- rutile GeO2, Cd on the Ge site, total magnetic moment 2 μB for q = 0 and 1 μB for q = -1: DD-r2SCAN transition level above valence band (0/-1) 1.21 eV, transition level below conduction band (0/-1) 3.79 eV
- Nb at the coincidence interface of Cu(111) with Ru(0001), most stable site, one solute atom per 0.72 nm², matched at 13:12 surface cells, rotated by 16.1°, Ru strained by -2.7% and -2.7%: r2SCAN (remark: an idealized interface, with no sites tried inside the Ru) shortest Nb-Ru distance from the solute 2.33 Å, shortest Nb-Cu distance from the solute 2.60 Å, Bader charge of the Nb solute 1.20 e, Voronoi volume of the Nb solute 13.6 Å³